Computed values

eta-AuSn4 (Ccce) | DFT-PBEsol | density of states within about 0.4 eV of the Fermi energy 0.431 states/eV per atom
Zn$_{6}$S$_{5}$Se (C2/m, #12) | BEEF-vdW | density of states within about 0.4 eV of the Fermi energy 0.301 states/eV per atom
Mn2ZnGaGe2 (Cmcm) | DFT-PBEsol | density of states within about 0.4 eV of the Fermi energy 0.395 states/eV per atom | spin polarization around the Fermi energy -22.34 % | Voigt–Reuss–Hill shear modulus 71.37 GPa | isotropic Young's modulus in the Voigt–Reuss–Hill (VRH) scheme 181.1 GPa | highest phonon frequency at q = 0 for the cell used in the calculation 297.0 1/cm | maximum local spin moment 2.028 μB
Sc$_{4}$Au$_{6}$CuAg (I4mm, #107) | SCAN | density of states within about 0.4 eV of the Fermi energy 0.325 states/eV per atom
CaZn2Ge2 (Fmmm) | r2SCAN-L | density of states within about 0.4 eV of the Fermi energy 0.254 states/eV per atom
Nb$_{3}$Rh (Pm$\bar{3}$n, #223) | SCAN | density of states within about 0.4 eV of the Fermi energy 0.774 states/eV per atom
Sr$_{2}$Mg$_{4}$Pt$_{2}$SnPb (Amm2, #38) | HSE03 | density of states within about 0.4 eV of the Fermi energy 0.461 states/eV per atom | mixing energy relative to SrMg$_{2}$PtSn and SrMg$_{2}$PtPb in the I4mm structure 1.161 meV/atom
Ca$_{3}$LaFe$_{4}$C$_{4}$ (I4mm, #107), -1.5% biaxial strain in the (100) plane, other dimensions held | DFT-PBEsol | density of states within about 0.4 eV of the Fermi energy 0.789 states/eV per atom | E(ε) − E(0) 4.021 meV/atom | direction-averaged in-plane stress σ$_{ip}$ (positive for tension) -2.718 GPa
Co$_{2}$PdNi$_{3}$As$_{3}$ (Amm2, #38) | DFT-PBEsol | density of states within about 0.4 eV of the Fermi energy 0.478 states/eV per atom | Voigt–Reuss–Hill shear modulus 55.23 GPa | isotropic Young's modulus in the Voigt–Reuss–Hill (VRH) scheme 151.5 GPa | highest phonon frequency at q = 0 for the cell used in the calculation 317.0 1/cm | mixing energy relative to CoNiAs and PdNiAs in the P$\bar{6}$2m structure -4.969 meV/atom | ν$_{H}$ 0.372
Ir$_{3}$S$_{8}$ (R$\bar{3}$, #148) | mBEEF | density of states within about 0.4 eV of the Fermi energy 0.208 states/eV per atom
La2CuAuZn4SnGe (Amm2) | DFT (r2SCAN) | density of states within about 0.4 eV of the Fermi energy 0.375 states/eV per atom | highest phonon frequency at q = 0 for the cell used in the calculation 244.6 1/cm | mixing energy relative to La$_{2}$CuAuZn$_{4}$Ge$_{2}$ and La$_{2}$CuAuZn$_{4}$Sn$_{2}$ in the Amm2 structure -2.091 meV/atom
Zr$_{4}$V$_{4}$SiGe$_{3}$ (I4mm, #107) | hybrid DFT (HSE06) | density of states within about 0.4 eV of the Fermi energy 0.341 states/eV per atom
Hg2PdCu3 (P-3m1) | DFT-PBEsol | density of states within about 0.4 eV of the Fermi energy 0.314 states/eV per atom | highest phonon frequency at q = 0 for the cell used in the calculation 182.5 1/cm | mixing energy relative to PdCu and HgCu in the Pm$\bar{3}$m structure -40.21 meV/atom
CaYIr2Al (C2) | HSE12s | density of states within about 0.4 eV of the Fermi energy 0.375 states/eV per atom
W$_{2}$InGaO$_{8}$ (Imm2, #44) | LAK | density of states within about 0.4 eV of the Fermi energy 0.443 states/eV per atom
ScTiZr$_{6}$Cu$_{4}$ (I4mm, #107) | SOGGA | density of states within about 0.4 eV of the Fermi energy 0.733 states/eV per atom